Computed values

BiAsTeS<sub>2</sub> (#160) | hybrid DFT (HSE06) | calculated band-gap energy: 0.99 eV
Sc(IO<sub>3</sub>)(SeO<sub>3</sub>) (#143) | hybrid DFT (HSE06) | calculated band-gap energy: 4.68 eV
zincblende BAs | hybrid DFT (HSE06) | calculated band-gap energy: 1.82 eV; vs measured: band gap = 1.82 eV (zincblende)
Ca3Sb2Te2S4 (R-3m) | hybrid DFT (HSE06) | calculated band-gap energy: 1.54 eV
YZr2S4 (C2/m) | DFT (r2SCAN) | calculated band-gap energy: 0.00 eV
Cd2SCl2 (P3m1) | r2SCAN+D4 | calculated band-gap energy: 1.23 eV
Ge2TeI2 (R-3m) | hybrid DFT (HSE06) | calculated band-gap energy: 1.66 eV
Th<sub>2</sub>ZnSi<sub>3</sub> (#44) | DFT (r2SCAN) | calculated band-gap energy: 0.00 eV
Ca<sub>2</sub>Ti<sub>3</sub>O<sub>8</sub> (#35) | hybrid DFT (HSE06) | calculated band-gap energy: 4.40 eV
BaLa<sub>2</sub>ZnS<sub>5</sub> (#140) | hybrid DFT (HSE06) | calculated band-gap energy: 2.33 eV
TiSb<sub>2</sub>O<sub>5</sub> (#60) | DFT (r2SCAN) | calculated band-gap energy: 1.25 eV
Mo<sub>4</sub>Ni<sub>3</sub>Al<sub>5</sub>B<sub>4</sub> (#119) | DFT (r2SCAN) | calculated band-gap energy: 0.00 eV
PtGeSe (Pmn21) | hybrid DFT (HSE06) | calculated band-gap energy: 0.00 eV
LiTaN<sub>2</sub> (#141) | hybrid DFT (HSE06) | calculated band-gap energy: 0.77 eV
PbCdF<sub>4</sub> (#166) | hybrid DFT (HSE06) | calculated band-gap energy: 4.76 eV
TcSiP (Cmc21) | DFT (r2SCAN) | calculated band-gap energy: 0.73 eV